Computed values

When InGa₂AlO₆ [R3, #146] (+2% biaxial strain parallel to (0001)) is calculated with DFT-PBE, the E_strained − E_unstrained is 10.11 meV atom⁻¹ and the avg. in-plane stress (+ = tension) is 7.909 GPa.
When V2TaNbO8 [Immm] (+1.6% uniaxial strain along [001], other dimensions held) is calculated with SevenNet-0 (machine-learned potential), the E_strained − E_unstrained is 1.556 meV atom⁻¹ and the uniaxial stress σ (positive in tension) is 2.787 GPa.
When SnSi6C3 [Cm] (+5.4% shear strain between [100] and [010]) is calculated with PET-OMAD-S (machine-learned potential), the E_strained − E_unstrained is 6.874 meV atom⁻¹ and the shear component of the stress tensor is 2.945 GPa.
We ran DFT (r2SCAN) on In6Se7 [P21/m] (+2% uniaxial strain along [100], other dimensions held) and found that its E_strained − E_unstrained is 2.210 meV atom⁻¹ and its uniaxial stress σ (positive in tension) is 1.332 GPa.
We ran SevenNet-0 (machine-learned potential) on ordered Si₀.₅Ge₀.₅ [Cm, #8] (+1.5% shear deformation between [001] and [010]) and found that its E_strained − E_unstrained is 0.437 meV atom⁻¹ and its shear component of the stress tensor is 0.427 GPa.
We ran DFT (LDA) on TaO₂F [P4₂/mmc, #131] (-1.6% biaxial strain parallel to (100)) and found that its E_strained − E_unstrained is 15.47 meV atom⁻¹ and its avg. in-plane stress (+ = tension) is -11.20 GPa.
When Y₂InN₃ [P3̄m1, #164] (+2% strain applied along the [0001] axis) is calculated with DFT-PBE, the E_strained − E_unstrained is 4.687 meV atom⁻¹ and the uniaxial stress σ (positive in tension) is 5.521 GPa.
We ran DFT (r2SCAN) on rock salt ScN (+3% biaxial strain parallel to (111)) and found that its E_strained − E_unstrained is 28.85 meV atom⁻¹ and its avg. in-plane stress (+ = tension) is 13.35 GPa.
We ran EAM (force field) on Au₇Cu₃ [C2, #5] (+1.5% biaxial strain parallel to (100)) and found that its E_strained − E_unstrained is 2.856 meV atom⁻¹ and its avg. in-plane stress (+ = tension) is 2.018 GPa.
When TiSi2O6 [C2] (+0.75% biaxial strain in the (001) plane) is calculated with rigid-ion Morse (force field), the E_strained − E_unstrained is 0.345 meV atom⁻¹ and the avg. in-plane stress (+ = tension) is 0.504 GPa.
When HfGe₂TiO₈ [Pmm2, #25] ([010] axis strained by +3%, remaining dimensions unchanged) is calculated with PBE+D3(BJ), the E_strained − E_unstrained is 6.109 meV atom⁻¹ and the uniaxial stress σ (positive in tension) is 6.151 GPa.
When V₂W₂CN₃ [Pmm2, #25] (-1% biaxial strain parallel to (001)) is calculated with MACE-MPA-0 (machine-learned potential), the E_strained − E_unstrained is 4.127 meV atom⁻¹ and the avg. in-plane stress (+ = tension) is -7.036 GPa.
We ran PET-OMat-S (machine-learned potential) on PdNi₂ [P3̄m1, #164] ([0001] axis strained by +2%, remaining dimensions unchanged) and found that its E_strained − E_unstrained is 4.907 meV atom⁻¹ and its uniaxial stress σ (positive in tension) is 6.125 GPa.
When ordered Sn₀.₁Si₀.₄Ge₀.₅ [Imm2, #44] (-2% biaxial strain parallel to (001)) is calculated with PET-OMAD-S (machine-learned potential), the E_strained − E_unstrained is 6.270 meV atom⁻¹ and the avg. in-plane stress (+ = tension) is -2.311 GPa.
When ordered Ge₀.₂₅Si₀.₇₅ [P4̄m2, #115] (biaxially strained by +2% in the (100) plane, cell otherwise fixed) is calculated with DFT-PBEsol, the E_strained − E_unstrained is 10.62 meV atom⁻¹ and the avg. in-plane stress (+ = tension) is 3.978 GPa.
When Ge₂Si [P3m1, #156] (+2% strain applied along the [112̄0] axis) is calculated with Tersoff (force field), the E_strained − E_unstrained is 3.875 meV atom⁻¹ and the uniaxial stress σ (positive in tension) is 2.859 GPa.